First-principles data

formula  space group  system  method  remark  result  observed
MgSc2In  Fm-3m  neutral Mg vacancy, 32-atom cell  DFT (LDA)  -  N(E) within ~0.4 eV of E<sub>F</sub> 0.875 states/eV per atom  -
Ni3Cu2Al  P-3  neutral Al vacancy, 36-atom cell  DFT (PBEsol)  -  N(E) within ~0.4 eV of E<sub>F</sub> 1.031 states/eV per atom; spin polarization near E<sub>F</sub> -16.73 %; net spin magnetization integrated over the cell 3.018 Bohr magnetons; largest local magnetic moment (spin contribution) 0.251 Bohr magnetons  -
La<sub>5</sub>Pt<sub>2</sub>Sn  Fmmm, orthorhombic  K<sub>La</sub> (3-fold site), substitution level 1/20  DFT (PBEsol)  -  N(E) within ~0.4 eV of E<sub>F</sub> 1.028 states/eV per atom  -
Sr<sub>2</sub>Ga<sub>2</sub>Al  C2/m, monoclinic  Ge<sub>Ga</sub> (9-fold site), substitution level 1/12  DFT (PBEsol)  -  N(E) within ~0.4 eV of E<sub>F</sub> 0.490 states/eV per atom  -
ScZrRh2  Fm-3m  Hf substituting for Zr, 1 in 8  MS-B86bl  -  N(E) within ~0.4 eV of E<sub>F</sub> 0.736 states/eV per atom  -
CaLaPt<sub>2</sub>Ni<sub>6</sub>B<sub>2</sub>  P6/mmm, hexagonal  neutral B<sub>Pt</sub>, calculated in a cell of 36 atoms  hybrid DFT (HSE06)  -  N(E) within ~0.4 eV of E<sub>F</sub> 0.278 states/eV per atom  -
Ba<sub>4</sub>Ru<sub>3</sub>O<sub>10</sub>  Cmce, orthorhombic  P<sub>O</sub> (site 1 of 4), substitution level 1/20  DFT (PBEsol)  -  N(E) within ~0.4 eV of E<sub>F</sub> 0.502 states/eV per atom; spin polarization near E<sub>F</sub> -10.93 %; net spin magnetization integrated over the cell 2.601 Bohr magnetons; largest local magnetic moment (spin contribution) 0.475 Bohr magnetons  -
CdO  Fm-3m, cubic  Lu<sub>Cd</sub>, 6.25% Lu substitution  rMS-RPBEl  -  N(E) within ~0.4 eV of E<sub>F</sub> 0.039 states/eV per atom  -
La<sub>12</sub>In<sub>3</sub>Al  P4/mmm, tetragonal  -  N12  -  N(E) within ~0.4 eV of E<sub>F</sub> 1.484 states/eV per atom  -
Ca<sub>2</sub>ZrPd<sub>9</sub>  P4/mmm, tetragonal  neutral Zr<sub>Ca</sub>, calculated in a cell of 24 atoms  OFR2  -  N(E) within ~0.4 eV of E<sub>F</sub> 0.625 states/eV per atom  -
NbCrGaC  P6<sub>3</sub>mc, hexagonal  B<sub>C</sub>, substitution level 1/8  DFT (r2SCAN)  -  N(E) within ~0.4 eV of E<sub>F</sub> 0.611 states/eV per atom  -
Pt<sub>2</sub>PdAu<sub>9</sub>  P4/mmm, tetragonal  Zn<sub>Au</sub> (site 2 of 4), substitution level 1/18  hybrid DFT (HSE06)  -  N(E) within ~0.4 eV of E<sub>F</sub> 0.248 states/eV per atom  -
Mg<sub>3</sub>Au<sub>12</sub>In  P4/mmm, tetragonal  -  optB88-vdW  -  N(E) within ~0.4 eV of E<sub>F</sub> 0.312 states/eV per atom  -
WNiAl2  Fm-3m  Mn substituting for Ni, 12.5% Mn  DFT (r2SCAN)  -  N(E) within ~0.4 eV of E<sub>F</sub> 0.648 states/eV per atom; spin polarization near E<sub>F</sub> -17.89 %; largest local magnetic moment (spin contribution) 3.005 Bohr magnetons  -
LiUN<sub>2</sub>  I4<sub>1</sub>/amd, tetragonal  Y<sub>U</sub>, 25% Y substitution  MVS  -  N(E) within ~0.4 eV of E<sub>F</sub> 0.168 states/eV per atom; spin polarization near E<sub>F</sub> 95.70 %; net spin magnetization integrated over the cell 0.999 Bohr magnetons; largest local magnetic moment (spin contribution) 0.639 Bohr magnetons  -
BaMgAgGe<sub>2</sub>  I-4m2, tetragonal  Zn<sub>Ge</sub>, substitution level 1/18  DFT (PBEsol)  -  N(E) within ~0.4 eV of E<sub>F</sub> 0.289 states/eV per atom  -
La5IrGa2  Pbam  -  vdW-DF  -  N(E) within ~0.4 eV of E<sub>F</sub> 1.116 states/eV per atom  -
Hf<sub>3</sub>InN<sub>2</sub>  P6<sub>3</sub>/mmc, hexagonal  Al<sub>In</sub>, substitution level 1/6  hybrid DFT (HSE06)  -  N(E) within ~0.4 eV of E<sub>F</sub> 0.334 states/eV per atom  -
BaMnPF  P4/nmm, tetragonal  neutral P<sub>i</sub>, calculated in a cell of 32 atoms  DFT (PBEsol)  -  N(E) within ~0.4 eV of E<sub>F</sub> 0.550 states/eV per atom; spin polarization near E<sub>F</sub> -58.42 %; largest local magnetic moment (spin contribution) 1.429 Bohr magnetons  -
AuIn<sub>2</sub>  P31m, trigonal  -  HSE12s  -  N(E) within ~0.4 eV of E<sub>F</sub> 0.354 states/eV per atom  -
TaS<sub>4</sub>  C2/c, monoclinic  Se<sub>S</sub> (site 4 of 4), substitution level 1/32  rVV10  doubtful: the cell isn't fully relaxed  N(E) within ~0.4 eV of E<sub>F</sub> 0.123 states/eV per atom  -
HfTi<sub>7</sub>N<sub>4</sub>  Imm2, orthorhombic  neutral V<sub>N</sub> (site 2 of 3), calculated in a cell of 36 atoms  DFT (r2SCAN)  -  N(E) within ~0.4 eV of E<sub>F</sub> 0.527 states/eV per atom  -
NbTi<sub>3</sub>O<sub>8</sub>  Cm, monoclinic  P<sub>O</sub> (site 3 of 8), substitution level 1/24  OFR2  -  N(E) within ~0.4 eV of E<sub>F</sub> 0.406 states/eV per atom  -
Pd<sub>15</sub>AuIn<sub>4</sub>  P4/mmm, tetragonal  neutral V<sub>Pd</sub> (site 5 of 6), calculated in a cell of 40 atoms  DFT (PBEsol)  -  N(E) within ~0.4 eV of E<sub>F</sub> 0.798 states/eV per atom  -
NiSi2  I4/mmm  under -0.75% of biaxial strain in the (001) plane  TPSS  -  N(E) within ~0.4 eV of E<sub>F</sub> 0.291 states/eV per atom  -
Zr5SnSb2  C2/c  neutral H interstitial, 32-atom cell  r²SCAN+SOC  -  N(E) within ~0.4 eV of E<sub>F</sub> 0.694 states/eV per atom  -
Au<sub>3</sub>Cu  Pmmn, orthorhombic  Hg<sub>Au</sub> (site 2 of 2), substitution level 1/24  DFT (r2SCAN)  -  N(E) within ~0.4 eV of E<sub>F</sub> 0.285 states/eV per atom  -
ScNi2Ga  Fm-3m  Ti substituting for Sc, 1 in 8  TM  -  N(E) within ~0.4 eV of E<sub>F</sub> 0.665 states/eV per atom  -
W<sub>2</sub>NCl<sub>8</sub>  P-1, triclinic  -  DFT (LDA)  -  N(E) within ~0.4 eV of E<sub>F</sub> 0.623 states/eV per atom  -
cubic SrRuO3  Pm-3m  -  HISS  -  N(E) within ~0.4 eV of E<sub>F</sub> 0.162 states/eV per atom; spin polarization near E<sub>F</sub> -99.75 %; C11 355.1 GPa; C12 155.7 GPa; C44 -5.47 GPa; largest local magnetic moment (spin contribution) 1.284 Bohr magnetons  SrRuO3 (perovskite, Pnma): ordered moment = 1.4 μB (for Ru, neutron diffraction)
Hf2ZrN  Pnna  -  BEEF-vdW  -  N(E) within ~0.4 eV of E<sub>F</sub> 0.641 states/eV per atom  -
Sc<sub>3</sub>C<sub>2</sub>Sb  P6<sub>3</sub>/mmc, hexagonal  neutral Sc<sub>Sb</sub>, calculated in a cell of 36 atoms  r²SCAN-L  -  N(E) within ~0.4 eV of E<sub>F</sub> 0.532 states/eV per atom  -